crystal; space group; case; method; remark; result
bare α-Al2O3(0001); -; O atom (bonded to C and Ti) of intact adsorbed Ti(OMe)4, coverage 0.73 per nm²; PBEsol ΔSCF on r2SCAN+rVV10 geometries; not checked against measurements; core-level O 1s binding-energy shift (relative to O bonded to C and Ti in gaseous Ti(OMe)4) -0.44 eV
gallium zinc oxide (amorphous, 1 Ga per 2 Zn); -; "O atom (bonded to 1 Ga and 3 Zn; to 1 Ga and 2 Zn without the defect; 2.46 Å from the defect) at interstitial H (charge -1; as H on metal; nearest metals Zn at 1.7 Å, Ga at 1.8 Å, Ga at 2.7 Å, Zn at 2.8 Å and Zn at 3.0 Å)"; r2SCAN; "not checked against measurements; a learned potential made the glass; usually not the lowest form at this charge; includes a lasting rearrangement of the glass; without the cell's charged background, about 0.2 eV higher per unit of positive charge; with the core hole its sign may differ"; "initial-state O 1s core-level binding energy shift relative to the O average in the defect-free film -0.17 eV; initial-state oxygen 1s core-electron binding energy minus that of the same atom without the defect 0.04 eV"
H2 adsorbed on Al-terminated Al3Ta(110) precovered with 17.2 Al per nm²; -; 1.4 nm² cell; r2SCAN+rVV10//rev-vdW-DF2; "the same calculation in rev-vdW-DF2 missed its lab check on clean surfaces; a stray imaginary mode, so a lower structure may lie near"; "adsorbate binding energy (negative = attractive) -0.03 eV; ΔE_ads relative to the clean surface (positive = weaker adsorption) 0.02 eV"
α-quartz silicon dioxide; -; F_O–C_O complex, net spin moment: 0 μB for charge +1, 1 μB for charge 0; r2SCAN; this method missed its lab check; "ε(+/0) − E_v 0.65 eV; E_c − ε(+/0) 5.95 eV"
(111) surface of silicon with one H atop every top-layer Si atom; -; "etch step (*Si)2SiBr2 + Br2(g) → (*Si)SiBr3 + *SiBr (Br2 breaking the Si-Si back bond; once the site has reacted with 1 HBr), 1.15 nm² slab cell"; HSE06-D3(BJ)//r2SCAN+rVV10; not checked against measurements; reactant adsorption energy before reaction (negative means binding) -0.46 eV
indium gallium oxide (amorphous, 1 In per 2 Ga); -; "Ga atom (bonded to 4 O; 3.38 Å from the defect) at an O vacancy (charge 0; the missing O was bonded to 3 Ga; nearest metals Ga at 1.5 Å, Ga at 1.5 Å, Ga at 2.4 Å, Ga at 3.0 Å and Ga at 3.0 Å)"; r2SCAN; "such values missed their lab check; a learned potential made the glass"; "⁷¹Ga QCC (C_Q) -24.6 MHz; quadrupole asymmetry parameter η 0.26"
wurtzite AlN; P63mc; Ga on Al's site next to Ge on Al's site, charge 0, spin 1/2, about Cs symmetry, nucleus: N with 3 Al at 1.86 to 1.89 Å and 1 Ge at 1.99 Å, 1.99 Å from the atom with the most spin; r2SCAN on HSE06 geometries; this charge is never the stable one; "e²Qq/h (¹⁴N) 1.45 MHz; spin density integrated over the atom's Voronoi cell 0.133 electrons"
monolayer of MoS2, then modified (S replaced by O: 0.7 per nm²); -; recoil ejection of MoO from the surface, kick along the outward normal to the group MoO as a whole with ligands that it shared with its neighbours, which has 5 Mo-S and 2 O-Mo bonds to the surface and whose Mo lies 1.63 Å below the highest atom, 1.40 nm² cell at 0 K; r2SCAN molecular dynamics; not checked against measurements; "estimated outward kinetic energy of the ejected MoO after a recoil of 19.47 eV 0.34 eV; estimated outward kinetic energy of the ejected MoO after a recoil of 20.54 eV 0.01 eV; estimated outward kinetic energy of the ejected MoOS2 after a recoil of 21.67 eV 1.17 eV"
gallium zinc oxide (amorphous, 2 Ga per 1 Zn); -; "O atom (bonded to 2 Ga and 1 Zn; 2.20 Å from the defect) at interstitial H (charge -1; as a hydroxyl; nearest metals Ga at 2.5 Å, Zn at 2.5 Å, Zn at 2.5 Å, Ga at 3.0 Å and Ga at 3.0 Å)"; HSE06 on r2SCAN geometries; "such values missed their lab check; a learned potential made the glass; metals trap two of the electrons; includes a lasting rearrangement of the glass"; ¹⁷O C_Q 6.41 MHz
Br-loss step SiBr2* → SiBr* + Br* on the ScSi(010) slab (Sc/Si-terminated, bulk cell edges c < a < b); -; -; harmonic transition-state theory on rev-vdW-DF2; "this method missed its lab check on barriers; an adsorbate has partly split; no saddle was found on the path"; 300 °C reverse rate constant per site at unit coverages, log10(k/s⁻¹) 1.9
indium zinc oxide (amorphous, 1 In per 1 Zn); -; "H atom (of a hydroxyl; nearest O at 1.009 and 1.64 Å; its O has In at 2.11 Å (which has 5 O), In at 2.28 Å (5 O), In at 2.36 Å (5 O)) at an O vacancy holding two H (charge +2; as one H on metal and a hydroxyl; the missing O was bonded to 3 In; nearest metals In at 1.9 Å, In at 2.3 Å, In at 2.7 Å, Zn at 3.3 Å and Zn at 3.4 Å)"; r2SCAN; "such values missed their lab check, which had only other elements; a learned potential made the glass; includes a lasting rearrangement of the glass"; "²H QCC (C_Q) 0.179 MHz; quadrupole asymmetry parameter η 0.11"
clean GaAs(110) surface; -; "reaction In(CH3)3(g) → In(CH3)2* + CH3* (dissociative adsorption; In(CH3)2 goes to the As atom and CH3 to the Ga atom) at two bonded surface atoms (bare Ga and bare As), in-plane supercell area 1.35 nm²"; r2SCAN+rVV10; not checked against measurements; "reactant adsorption energy (negative if bound) -1.16 eV; reaction energy ΔE, separated reactants → product -1.81 eV"
second transition state in the aqueous oxidation of the Si-C bond of Si(OSiH3)(OH)2-CH3 (a cluster model of a low-k organosilicate) by H2O2 with F⁻; -; "3 further explicit waters, etchant at 1 mol/L, its parts already together, multistep oxidation; at this point: C-O forms, Si-C breaks, O-O breaks and 2 H transfers"; B3LYP-D4/C-PCM; -; "Si–C_LG distance (LG: leaving group) 2.015 angstrom; magnitude of the imaginary vibrational frequency 559 1/cm"
first intermediate of the wet-etch step in which aqueous NH2O⁻ breaks the Si-Si bond of SiH2(OH)-SiH3 (cluster model of silicon); -; "3 further explicit waters, etchant at 1 mol/L, associative path; at this point: adduct"; ωB97M-V/SMD//B3LYP-D4; -; "Wiberg bond index (WBI) for the Si-Si bond to the departing group 0.93; IAO partial charge of the central Si 0.89 e; IAO charge on the leaving Si 0.27 e"
clean Al(110) surface after addition of 2.2 Br/nm²; -; recoil ejection of Br from the surface, outermost Br atom with 1 Br-Al bond to the surface, 3.346 eV recoil along the outward surface normal, 0.90 nm² cell, 0 K, single trajectory; r2SCAN molecular dynamics; -; "outgoing polar angle θ_out of BrAl at the point of escape 13 °; in-plane COM kinetic energy of the outgoing BrAl as it escapes the surface 0.01 eV; KE_rot + KE_vib of BrAl as it clears the surface 0.69 eV; slab kinetic energy as BrAl clears the surface 0.11 eV; maximum atomic displacement in the slab as the BrAl clears the surface 0.19 angstrom"
β-gallium(III) oxide; C2/m; V_O–Li_Ga complex, with the Ga site 4-coordinated by O (⟨d⟩ = 1.84 Å) and the O site 3-coordinated by Ga (⟨d⟩ = 1.91 Å), net spin moment 1 μ_B at q = +1, 0 μ_B at q = 0; DD-r2SCAN; such values missed their lab check; "energy released on relaxing charge state +1 from the equilibrium geometry of charge state 0 to its own 1.30 eV; Huang–Rhys factor S for relaxation in charge state +1 from the geometry of charge state 0 32; ħΩ (charge +1, +1/0 configuration coordinate) 36 meV; energy released on relaxing charge state 0 from the equilibrium geometry of charge state +1 to its own 1.46 eV; Huang–Rhys factor S for relaxation in charge state 0 from the geometry of charge state +1 32; ħΩ (charge 0, +1/0 configuration coordinate) 41 meV"
short-circuited W(110)/wurtzite Al0.67Sc0.33N(0001)/W(110) capacitor; -; 8 cation planes thick, ordered alloy with zigzag chains of the rarer cation, bcc W strained to fit the film, abrupt single-domain model, with 1/3 N added for each outermost cation at its top interface, polarized toward the top interface; r2SCAN+rVV10; not checked against measurements; out-of-plane electric field E_z inside the film (negative if antiparallel to P) 3.7 MV/cm
reaction Si3H8* → SiH3SiH2* + SiH3* on Si-terminated PtSi(011) (axes b < a < c) precovered with 3.8 CH3 per nm²; -; slab cell with a surface area of 1.58 nm²; rev-vdW-DF2; not checked against measurements; reaction energy E_rxn, non-interacting separate adsorbates -1.46 eV
indium(III) arsenide; F-43m; decohesion between adjacent (100) planes, cleaved between atomic layers 1.53 Å apart, one surface In-terminated and the other As-terminated; r2SCAN; -; "unrelaxed E_sep (opening δ = 0.15 Å) 0.050 J m-2; unrelaxed E_sep (opening δ = 0.3 Å) 0.187 J m-2; unrelaxed E_sep (opening δ = 0.45 Å) 0.392 J m-2; unrelaxed E_sep (opening δ = 0.6 Å) 0.646 J m-2; unrelaxed E_sep (opening δ = 0.8 Å) 1.026 J m-2; unrelaxed E_sep (opening δ = 1.05 Å) 1.497 J m-2"
bixbyite indium(III) oxide; -; Cd_In, indium site having 6 oxygen neighbours, mean distance 2.19 Å, excess of spin-up over spin-down worth 2 μB at charge +1 and 1 μB at charge 0; HSE06; "the same atoms are lower as another defect; the host also self-traps holes; such barriers missed their lab check, and real ones can be far lower"; "classical barrier for hole capture at charge state 0 (configuration-coordinate diagram) 0.01 eV; Marcus barrier for hole capture in charge state 0 0.02 eV"
monoclinic hafnia; P2_1/c; H_i–Sr_Hf complex, minimum-energy configuration at every charge state; r2SCAN; not checked against measurements; "relaxation volume in charge state -1 with the Fermi level at the valence band maximum 14.1 Å3; relaxation volume for q = -1, E_F at the CBM 13.2 Å3; biaxial strain coefficient of the formation energy ((001) plane, tensile strain positive) in charge state -1, Fermi energy at the valence-band maximum -307 meV/%; dE_f/dε (uniaxial stress ∥ [100], tensile ε > 0, q = -1, E_F = E_VBM) -129 meV/%"
Ti-for-Si substitution at the Si-terminated CoSi2(111)/N-terminated TaN(0001) (WC-type) CSL interface; -; A = 0.86 nm² per solute, coincidence lattice of 7:12 surface meshes, azimuthal rotation 10.9°, TaN strained by -2.2% and -2.2%; RPBE; "the same calculation in r2SCAN missed its lab check; an idealized interface, with no sites tried inside the TaN; a lower structure may exist; the clean interface may be only metastable; the conductor would break within itself first; the fracture surfaces are metastable"; Rice-Wang embrittlement energy per solute atom, signed negative for embrittlers and positive for cohesion enhancers, solute ending up on the TaN fracture surface -0.37 eV
substitutional Na on the Ta site in amorphous Ta39Al14N47; -; mean value over the sites sampled; PBEsol on r2SCAN geometries; "not checked against measurements; a learned potential made the glass; only 2 sites gave a value; sites were chosen for an easy hop of the host's atom"; "impurity–vacancy binding energy with a neighboring V_Ta (positive values mean attraction) -0.60 eV; migration barrier into a neighboring Ta vacancy 0.47 eV; Q − Q_self for the vacancy hop, with Ta as the self-diffusing atom (barrier difference less binding) -0.65 eV"
single Co adatom on Ru(0001) with In in a quarter of its top layer; -; -; transition-state theory on r2SCAN+rVV10 with PBEsol's prefactor; "not checked against measurements; the slab's magnetism may be an artefact; the added element's arrangement is assumed"; "k_hop per path along the easiest direction (T = 25 °C) 0.84 s⁻¹; k_hop per path along the easiest direction (T = 100 °C) 290 s⁻¹; k_hop per path along the easiest direction (T = 250 °C) 230000 s⁻¹; k_hop per path along the easiest direction (T = 400 °C) 9.4e+06 s⁻¹"
oxygen atom adsorbed on the Al termination of NiAl(100); -; O coverage 4.5 atoms/nm² (3 per cell), most weakly bound adatom at its most stable site, the rest staying adsorbed; rev-vdW-DF2; the layer reconstructs the surface, and other reconstructions may be lower; "lowest of three vibrational eigenfrequencies with only the O atom free to move 372 1/cm; wavenumber ν̃ of the second highest of three localised oxygen vibrations in a static lattice 449 1/cm; frequency ν of the stiffest of the three localized O modes with the host held fixed 485 1/cm"
β-silicon nitride; -; Os_Si, charge +2, spin 1, about Cs symmetry, nucleus: Si with 4 N at 1.71 to 1.76 Å, 3.02 Å from the atom with the most spin, mean of 2 alike; HSE06; "the ground state is unsure; the isotropic part lacks core polarization"; "A_iso(²⁹Si) -4.28 MHz; A_dip(²⁹Si) (A∥ = A_iso + 2A_dip) -1.16 MHz"
hydroxyl-covered monoclinic ZrO2(-111) with a bridging OH density of 4.5 × 10¹⁴ cm⁻²; -; "surface O atom (bonded to 3 Zr, and to Si of the adsorbate; 0.9 Å below the adsorbate-free surface's top heavy atom) beside intact adsorbed Si2H6, coverage 0.75 × 10¹⁴ cm⁻²"; r2SCAN on r2SCAN+rVV10 geometries; a bond of the surface opens; "net Bader charge of the oxygen atom in the ground state -1.46 e; final-state partial charge on O from Bader analysis, including the charge of the core hole -0.90 e"
S on N's site with added H near the interface of Si3N4 on the polar faces of GaN; -; 3.9 Å inside GaN from interface 1, Si3N4/GaN on the (0001) Ga face; HISS; "one site in one model; shallow levels aren't counted"; "stable defect charge at E_F − E_V = 0, with E_V that of GaN 2 e; stable charge state at the CBM of GaN 0.00 e"
aqueous [Ge(H2PO4)2(OH)3]⁻; -; "trigonal bipyramidal, singlet, ligand bound by 2 phosphoryl O, protonated at phosphoryl O ×4; ligand, in any protonation state: phosphate"; B3LYP-D4/C-PCM with no outer waters; -; largest harmonic wavenumber 3784 1/cm
O vacancy in the near-interface region of SiO2 on polar-face 4H-SiC; -; 2.6 Å into the amorphous SiO2 from interface 2, the C face, (000-1), of 4H-SiC against SiO2, total charge 0, reaction: Si-Si + H2O → Si-OH + H-Si; HSE06; "one path at one site in one model; an end point may not be fully relaxed; not checked against measurements"; relative energy of the final state (zero: separated neutral site and H2O gas molecule) -1.98 eV
amorphous In-Ga-Zn-O (In:Ga:Zn = 4:1:1); -; "O atom (bonded to 3 In and 1 Ga; 2.77 Å from the defect) at an O vacancy holding two H (charge 0; as two H on metals; the missing O was bonded to 3 In and 1 Zn; nearest metals In at 2.2 Å, Zn at 2.2 Å, In at 2.3 Å, In at 2.5 Å and Ga at 3.2 Å)"; r2SCAN; "such values missed their lab check; a learned potential made the glass"; "¹⁷O C_Q 3.07 MHz; quadrupole asymmetry parameter η 0.12"
hexagonal gallium(III) nitride; -; V_N–Mn_Ga complex, charge 0, spin 5/2, about Cs symmetry, nucleus: Mn with 3 N at 2.06 Å, part of the defect and with the most spin; PBEsol on HSE06 geometries; -; spin density integrated over the atom's Voronoi cell 4.304 electrons